- BaNbF6 (space group #12): HSE computed energy gap 2.3 eV
- Au3In2Sn2 (space group #12): r²SCAN (remark: metallic, and in good metals electrons carry most of the heat) bulk/shear modulus ratio 5.46, longitudinal elastic wave velocity (v_l) 2.66 km/s, shear-wave speed c_s 1.02 km/s, average speed of sound 1.16 km/s, Θ_D 120 K, κ_min 0.32 W m⁻¹ K⁻¹
- AgS2O6Cl2 (space group #2): r2SCAN+rVV10 conduction-band effective mass 9.00 m₀
- NaLi2TiCl6 (space group #1): r2SCAN+U shifted to the HSE06 gap computed excess of the optical onset over the energy gap 0.17 eV, optical absorption edge at 10 μm⁻¹ (direct transitions only) 4.61 eV, 589 nm absorption coefficient due to k-conserving transitions 0.00 per μm, ideal solar cell efficiency for a 0.5 μm thick absorber with direct absorption only 1.9 %
- Ta2MoMn (space group #51): r²SCAN Re(ε) at 633 nm 7.9, imaginary relative permittivity (2nk) at 633 nm 29
- Sr2Hf7O16 (space group R-3): GW (G₀W₀@r2SCAN) computed energy gap 6.7 eV
- RbNaFe2I8 (space group #147): HSE computed minimum direct band gap 2.36 eV, bandgap calculated with spin–orbit coupling (SOC) 2.15 eV
- La3BiNTe (space group #11): r2SCAN+rVV10 CIELAB lightness 62, CIE a* -1, CIE b* 0.00, C*_ab 1